{"compound": "InSiO3", "space_group": "P-31m", "method": "DFT-r2SCAN", "energy of formation [eV/atom]": -2.14}
{"compound": "InPd3Pt4", "space_group": "I4/mmm", "method": "DFT (LDA)", "remark": "doubtful: it includes the strain energy of another functional's geometry", "energy of formation [eV/atom]": -0.21}